Simulation summary

crystal; method; segregation energy from the bulk [eV]; shift of the electron barrier [eV]
In_Ge at film site 11 of the a-Ti0.50(Si,Ge)0.50/Si0.5Ge0.5 contact (wide sample 4, neighbors: 4 Ti, 2 Ge, 1 Si); r2SCAN (VASP, unrelaxed, spin orbit: False); -0.77; 0.002
Ga for Si in plane 1 (site 1, with 1 Ti and 4 Si as neighbours) at a contact of amorphous Ti0.50Si0.50 on Si, sample 23; HSE06 (VASP, unrelaxed); -1.10; 0.238
boron replacing silicon at site 2 (surrounded by 1 Ti and 4 Si) in atomic plane 2 of sample 26 of an amorphous Ti0.50Si0.50 contact on silicon; r2SCAN (VASP, unrelaxed, k points: 4); -0.94; 0.160
substitutional Al on Si site 1 (2 Ge and 2 Si neighbors) in layer 3 of the a-Ti0.62(Si,Ge)0.38/Si0.5Ge0.5 interface (sample 1); HSE06 + spin-orbit coupling; -0.4; 0.446